Calculated properties

- Mo(110), with half a layer of O in threefold hollows (2×1), reaction Ru(dmbd)(CO)3 → C9H9O3Ru* + H* (by C-H scission, on the surface's metal atoms; Ru(dmbd)(CO)3 = tricarbonyl(2,3-dimethylbutadiene)ruthenium), 1.12 nm² cell: optB88-vdW//r2SCAN+rVV10 (remark: r2SCAN+rVV10 missed its lab check on barriers) apparent barrier (transition state vs. separated reactants) -0.12 eV
- amorphous InGaZnO4 generated with a cooling rate of 3 K/ps, O atom (bonded to 1 Ga and 2 Zn; 2.72 Å from the defect) at an O vacancy (charge +2; the missing O was bonded to 2 Ga and 1 Zn; nearest metals Ga at 1.9 Å, Ga at 2.0 Å, Zn at 2.7 Å, Zn at 2.8 Å and Zn at 3.2 Å): DFT (r2SCAN) (remark: such values missed their lab check; a learned potential made the glass) ¹⁷O NMR quadrupolar coupling parameter C_Q 5.33 MHz, quadrupole asymmetry parameter η 0.49